DFT results

Q: What does r2SCAN give for Ru_Al at the Σ5(310)[001] STGB in RuAl (CsCl structure) (3.55 solute atoms/nm²)?
A: The shortest Ru-Al distance is 2.41 Å, the shortest Ru-Ru distance is 2.58 Å, the Bader charge of the Ru solute is -0.78 e and the expansion normal to the boundary, relative to the clean one is -0.01 Å.